crystal; space group; functional; volume [Å³/atom]
Ag4Sn; No. 87; r2SCAN meta-GGA; 18
Y3SnS6; Cmc21; r2SCAN meta-GGA; 24